First-principles data

1. GaBAsSb (space group R3m, rhombohedral): DFT-LDA a-axis length 3.808 Å, c 18.91 Å, ρ_calc 5.815 g/cm^3, average nearest-neighbor distance ⟨dNN⟩ 2.204 Å, smallest interatomic separation 2.060 Å